First-principles data

With PBEsol, we obtain for randomly distributed substitutional O on N sites in ZrN (Fm-3m, No. 225) (24% of N sites, equivalent to 12.0 per 100 total lattice sites) a d_min(O–O) of 3.10 Å, a smallest separation between any oxygen atom and its nearest nitrogen neighbour of 3.10 Å, a smallest separation between any oxygen atom and its nearest zirconium neighbour of 2.25 Å, a d_min(N–N) of 3.18 Å, a smallest separation between any nitrogen atom and its nearest zirconium neighbour of 2.18 Å and a d_min(Zr–Zr) of 3.02 Å.
Calculations on SiCl2(ads) → SiCl(ads) + Cl(ads) on NiSi(111) with mixed Ni/Si termination with RPBE//rev-vdW-DF2 (remark: not checked against measurements) yield a reaction energy at infinite separation of the adsorbed species of -0.78 eV.